Simulation summary

| formula | space group | system | method | remark | result |
|---|---|---|---|---|---|
| strontium difluoride | Fm-3m, cubic | C1 (fluorite) structure, fully relaxed tensile deformation in the [110] direction | r²SCAN | - | volume change at 1% tensile strain 0.4 %; volume change at 2.5% tensile strain 1.1 %; volume change at 5% tensile strain 2.2 %; volume change at 7.5% tensile strain 3.4 %; volume change at 10% tensile strain 4.8 %; volume change at 12.5% tensile strain 6.3 % |
| reaction HCOOH* → HCO* + OH* on Ru(10-15) precovered with 2.4 Me-amd per nm² | - | 1.69 nm² cell, Me-amd: N,N'-dimethylacetamidinate | rev-vdW-DF2 | not checked against measurements; an adsorbed state may be short-lived | reaction energy for separately adsorbed reactants and products -1.09 eV |
| substitutional Ga on an Hf site near the amorphous HfO$_{2}$/amorphous In$_{3}$GaZn$_{2}$O$_{8}$ interface | - | distance to interface 1 = 1.9 Å, in a-HfO$_{2}$, O coordination number 8 | HSE06 | one site in one model; shallow levels aren't counted; includes a wider rearrangement of the stack | q(E$_{F}$ = E$_{VBM}$), a-In$_{3}$GaZn$_{2}$O$_{8}$ 1 e; charge state of lowest formation energy at the conduction band minimum of amorphous In$_{3}$GaZn$_{2}$O$_{8}$ -1 e |
| wet chemical oxidation of the Si-Si bond in silicon (cluster model SiH(SiH$_{3}$)$_{2}$-SiH$_{3}$) by aqueous HO$_{2}$⁻ | - | multistep oxidation pathway, [etchant] = 1 M, without additional explicit water | ωB97M-V/SMD//B3LYP-D4 | this method missed its lab check; no saddle was found, so a constrained structure stands in for it; with so few waters the separated reactants lie too high, so the etchant seems too reactive | electronic energy of the Si–O bond-forming first transition state with respect to the separated reactants -28.6 kJ mol⁻¹ |
| a-Ga-Zn-O (cation ratio Ga:Zn = 5:1) | - | H atom (of a hydroxyl; nearest O at 0.982 and 1.83 Å; its O has Ga at 1.85 Å (which has 4 O), Zn at 2.12 Å (4 O)) at interstitial H (charge +1; as a hydroxyl; nearest metals Ga at 2.3 Å, Zn at 2.4 Å, Zn at 2.8 Å, Ga at 3.0 Å and Ga at 3.3 Å) | LAK on r2SCAN geometries | such values missed their lab check, which had only other elements; a learned potential made the glass | ²H C_Q 0.238 MHz; η (EFG) 0.12 |
| monoclinic HfO2 | P21/c | Lu on Hf's site next to Zr on Hf's site, charge 0, spin 1/2, about C1 symmetry, nucleus: Lu with 7 O at 2.14 to 2.33 Å, part of the defect, 2.25 Å from the atom with the most spin | r2SCAN on HSE06 geometries | the isotropic part lacks core polarization | ¹⁷⁵Lu isotropic hyperfine coupling constant A$_{iso}$ -21.4 MHz; anisotropic ¹⁷⁵Lu hyperfine constant b (A∥ = a + 2b) 2.07 MHz |
| Pca2₁ HfO$_{2}$ with Ca on 6.25% and W on 6.25% of the cation sites | - | mechanically free, single Hf$_{28}$Ca$_{2}$W$_{2}$O$_{64}$ SQS, monodomain, long axis as 1, polarization as 3, sign of P taken from the fluorite reference | GGA-PBEsol | not checked against measurements | d$_{33}$ -2.1 pm/V; d$_{31}$ -4.0 pm/V; d$_{32}$ -1.7 pm/V; d$_{15}$ -2.9 pm/V; d$_{24}$ 8.1 pm/V; effective d33,f of a film clamped by its substrate, along c -3.82 pm/V |
| β-Si3N4(10-10) with 4.5 NH2 and 4.5 NH per nm² | - | C atom (bonded to 3 H and Al; C-Al 1.96 Å) of intact adsorbed AlMe2Cl, coverage 0.76 per nm² | PBEsol ΔSCF on r2SCAN+rVV10 geometries | not checked against measurements | C 1s core-electron binding energy shift (ΔCEBE) relative to C attached to 3 H and Al in an isolated (CH3)2AlCl molecule -2.23 eV |
| bare Rh(111) | - | ordered monolayer of C6H6O (R-OH → RO* + ½ H2, R = phenyl), 3.22 molecules per nm², 1 per cell | rev-vdW-DF2 | this kind of calculation missed its lab check; such changes were mostly too negative | overlayer-induced change in work function ΔW -1.23 eV |
| splitting of CH$_{3}$NH$_{2}$* into CH$_{3}$* and NH$_{2}$* on the Mo$_{5}$Si$_{3}$(110) surface with silicon as the outermost layer | - | - | r2SCAN+rVV10//rev-vdW-DF2 | not checked against measurements | reaction energy for separately adsorbed reactants and products -1.18 eV |
| midway stacking between AbC AbC and AbC BcA of parallel MgCl$_{2}$ on SnS$_{2}$ | - | registry given bottom first, anions in caps, strained to a shared lattice constant a | LDA | not checked against measurements | energy difference ΔE from the AbC AbC configuration 11.24 meV per unit cell; vdW gap d$_{vdW}$ (atomic plane to atomic plane) 3.100 Å; electrostatic potential difference (vacuum above minus vacuum below) 107.6 mV |
| tetragonal (P42/nmc) HfO2 with Ce on 12.5% of the cation sites | - | clamped to the polar phase's (001) plane at -2% biaxial strain, in its own lowest orientation, one quasi-random Hf28Ce4O64 cell | HSE06 on r2SCAN+rVV10 geometries | not checked against measurements; the tetragonal cell is distorted, and is tetragonal only on average | highest occupied electronic level measured from that of the polar Pca2_1 film, with energies lined up at the anions -0.07 eV; CBO with respect to the polar Pca21 film, aligned at the anions -0.18 eV |
| amorphous indium gallium zinc oxide with an atomic ratio of In:Ga:Zn = 4:1:1 | - | In atom (neighbours O at 2.02, 2.04, 2.16 and 2.38 Å; H at 1.78 Å; nearest metal Zn at 3.11 Å; 1.78 Å from the defect) at an O vacancy holding two H (charge 0; as two H on metals; the missing O was bonded to 3 In; nearest metals In at 2.1 Å, In at 2.2 Å, In at 2.2 Å, In at 3.0 Å and In at 3.4 Å) | r2SCAN ΔSCF | not checked against measurements; a learned potential made the glass | In 3d core-level shift (CLS) from the mean In binding energy in the pristine film -0.11 eV |
| supported Sn_6 cluster on SiC(0001) (4H polytype, one terminal H on every top Si site) | - | lowest-energy geometry found, no chemical reaction with the support | rev-vdW-DF2 | the same calculation in r2SCAN+rVV10 missed its lab check | E$_{b}$ = [n E$_{adatom}$/slab − E$_{cluster}$/slab − (n − 1) E$_{slab}$]/n 2.24 eV; reaction energy for cluster(N) → cluster(N−1) + isolated adatom, all adsorbed 3.04 eV; energy required to break up into separate 4- and 2-atom clusters on the surface 3.71 eV; energy required to break up into separate 3- and 3-atom clusters on the surface 4.41 eV |
| elementary step SiCl$_{2}$I$_{2}$* → SiClI$_{2}$* + Cl* on the Si-terminated ZrSi$_{2}$(021) surface, axes c < a < b | - | - | r2SCAN+rVV10//rev-vdW-DF2 | the same calculation in rev-vdW-DF2 missed its lab check; the path may rise further; only an estimate, as no saddle converged | activation energy from the adsorbed reactant 0.15 eV; transition-state energy relative to the gas-phase reactant -0.47 eV |
| near-interface arsenic vacancy in the Al$_{2}$O$_{3}$/Ga-terminated GaAs(001) stack | - | 1.7 Å into the GaAs from interface 1, the upper cation-terminated (001) face of GaAs against Al$_{2}$O$_{3}$, site bonded to 4 Ga | TASK | one site in one model; a metastable level in HSE06; the defect moves or rebonds away from this site; includes a wider rearrangement of the stack; a lower state of another sort isn't counted; not converged with the cell's size; the same calculation in HSE06 missed its lab check | E(+1/0) − E$_{V}$, with E$_{V}$ of GaAs 0.93 eV |
| clean Cu(100) | - | C atom (bonded to 3 H and Si; one of 3 alike) of intact adsorbed SiMe3Cl, adsorbed at a surface density of 0.99 × 10¹⁴ per cm² | r2SCAN ΔSCF on r2SCAN+rVV10 geometries | not checked against measurements | initial-state part of the C 1s shift (relative to C bonded to 3 H and Si in gaseous SiMe3Cl, after adding the adsorbate-free surface's work function) 0.88 eV |
| RP Sr$_{4}$Hf$_{3}$O$_{10}$ | - | (001)-oriented single-domain P21/c film, misfit strain u$_{m}$ = +2%, parent RP axes ordered a ≤ b, 0 K, fixed-strain boundary conditions | LDA | not checked against measurements; the Ruddlesden-Popper cell can't hold tilts that may lower it | smallest eigenvalue of the static dielectric tensor 17.8; second-largest eigenvalue of the total (electronic + ionic) dielectric tensor 27.5; maximum static dielectric eigenvalue ε$_{max}$ 46.1 |
| gallium mononitride | - | (Fe$_\text{Ga}$–Zn$_\text{Ga}$) defect complex, total spin moment of 4 μB in the 0 charge state and 5 μB in the -1 charge state, with a metastable structure in the 0 charge state | r2SCAN + one-dimensional multiphonon theory with HSE06 coupling | other routes probably dominate; such values missed their lab check badly, and real capture can be far faster | electron capture cross section by direct multiphonon emission at 300 K for the defect in charge state 0 2e-22 cm² |
| hafnium metal | P6$_{3}$/mmc, hexagonal | Mn$_\text{i}$ migration | r²SCAN | - | transition-state manganese magnetic moment 0 μB; relaxation volume at the saddle point 13.6 Å^3; minimum Mn-Hf distance at the transition state 2.18 Å |
| amorphous indium gallium zinc oxide with an atomic ratio of In:Ga:Zn = 1:1:4 | - | Zn atom (bonded to 6 O; to 5 O without the defect; 2.76 Å from the defect) at interstitial H (charge -1; as a hydroxyl; nearest metals Zn at 2.5 Å, Zn at 2.7 Å, Zn at 2.8 Å, Zn at 2.8 Å and Ga at 3.0 Å) | r²SCAN | such values missed their lab check; a learned potential made the glass; metals trap two of the electrons, and in HSE06 such forms are almost never as stable as charge +1 | ⁶⁷Zn quadrupole coupling constant (C_Q) 21.9 MHz; η (EFG) 0.16 |
| Cu$_{3}$Pt | Pm-3m, cubic | cleavage fracture on (100) planes, ordered fcc (L1₂) | r²SCAN | this method missed its lab check; leaves out plastic flow and lattice trapping | mode I critical stress intensity factor from the Griffith criterion, minimized over crack-front directions 0.80 MPa m^0.5; mode I critical stress intensity factor from the Griffith criterion, maximized over crack-front directions 0.84 MPa m^0.5 |
| Al3Ir | P63/mmc | free-standing 0.92 nm diameter [10-10] nanowire, 32 atoms per repeat, as Al24Ir8 | r²SCAN | partly reconstructed from the ideal cut | N(E$_{F}$) 0.327 states/(eV atom) |
| Si-O bond breaking in the Al silicate model anion Si(OH)$_{3}$-OAl(OH)$_{3}$⁻ by OH⁻ in aqueous solution | - | 3 extra explicit H2O, [etchant] = 1 M, associative pathway | LC-ωPBE-D3(BJ)/SMD//B3LYP-D4 | this method missed its lab check; continuum solvation is poor at so high a charge; the metal has fewer neighbors than in many solids, so may react far more easily than its film; the metal may hold too few waters; forms with a further bridge, which can be much lower, were left out | maximum Gibbs energy rise from the reactants or any minimum to a later transition state at 25 °C 73.3 kJ mol⁻¹; log10 of the Eyring rate constant per bond (s⁻¹) at 25 °C and 1 M etchant -0.1 |